| Compound | Space group | Case | Theory | Remark | Result |
|---|---|---|---|---|---|
| Hg$_3$SeTe$_2$ | I$\bar{4}$m2, #119 | - | DFT-r2SCAN | - | volume 33.5 Å³/atom |
| BaRh3B2 | P6/mmm | -2% biaxial strain in the (0001) plane | mBEEF | - | density of states within about 0.2 eV of the Fermi level 0.323 states/eV per atom; energy relative to the unstrained cell 15.88 meV/atom; mean in-plane stress, positive in tension -8.699 GPa |
| Sn$_5$Ge$_4$Pb$_3$ | Cm, #8 | - | N12 | - | volume 32.6 Å³/atom |
| KHI$_2$ | C2/c, #15 | - | r²SCAN+rVV10 | - | mean distance from the K site to its 2 nearest neighbours 3.080 Å |
| KNaLiAs | R3m, #160 | - | MACE-MPA-0 (machine-learned potential) | - | volume 28.9 Å³/atom |
| Ba2Ca2As2O | I4/mmm | - | SOGGA | - | mean electron mass 0.12 m_e |
| MgAl$_2$TiO$_6$ | R3, #146 | -2.4% uniaxial strain along [0001] | MACE-MPA-0 (machine-learned potential) | without LO-TO splitting | top optical phonon 713 cm-1 |
| Rb$_2$TeBr$_4$I$_2$ | I4/m, #87 | - | DFT-HSE06 | - | energy of formation -1.08 eV/atom |
| CaSiTeO$_6$ | P$\bar{6}$c2, #188 | - | revM06 | - | computed smallest direct gap 7.736 eV |
| KGeAs | P3m1, #156 | - | PET-OMat-S (machine-learned potential) | - | shear modulus (Hill average) 17.09 GPa; Young's modulus (Hill average) 42.70 GPa; elastic constant C11 58.55 GPa; elastic constant C12 16.34 GPa; elastic constant C13 14.99 GPa; elastic constant C33 47.55 GPa |
| NaSe$_2$F$_2$ | C2/m, #12 | - | DFT-PBEsol | - | elastic Debye temperature 226.9 K |
| K4CdAs2 | R-3m | - | DFT-PBEsol | - | energy of formation -0.39 eV/atom |